Simulation summary

Crystal & Symmetry & Theory & Calculated bandgap energy [eV] \\
\hline
AgCu2Se3 & Cc & HSE06 hybrid DFT & 0.00 \\
CsAg2CuS2 & C2/m & HSE06 hybrid DFT & 2.64 \\
Fr3NpF6 & C2/m & HSE06 hybrid DFT & 1.76 \\
Ca2Ni2In & Cmmm & r2SCAN meta-GGA & 0.00 \\